| Compound | Space group | Functional | Result |
|---|---|---|---|
| I₆MgMn | R3 | r²SCAN+rVV10 | mass per unit volume 4.96 g/cm3; energy relative to competing phases 71 meV per atom; cohesive energy per atom 2.44 eV atom⁻¹ |
| Sn2Ta2O7 | Fd-3m | r2SCAN | net magnetization 0.00 μ_B/atom |
| HgPbBi | P3m1 | r²SCAN with spin-orbit coupling | r2SCAN average energy separation of spin-split bands at the Fermi level 167 meV |
| K2LiYF6 | Fm-3m | HSE06 | volume per atom 15.1 Å³ per atom |
| B₂C₂Tb | P4/mbm | r2SCAN | enthalpy of formation -0.54 eV atom⁻¹ |
| GaPS₂Zn₂ | Imm2 | r²SCAN+rVV10 | net magnetization 0.00 μ_B/atom |
| BaCuGa₃ | I4mm | r²SCAN+rVV10, for the best-conducting or the mean polarisation | energy of the lowest-lying plasmon mode for the most conducting or the mean polarization 11.96 eV |
| Ba₈Hf₇O₂₄Ti | P4mm | r2SCAN | ion-clamped dielectric constant 4.44; lowest optical phonon frequency at Γ 72 cm⁻¹; highest zone-centre vibrational frequency including the LO shift 792 cm⁻¹; average frequency ω_avg of the polar lattice vibrations 146 cm⁻¹ |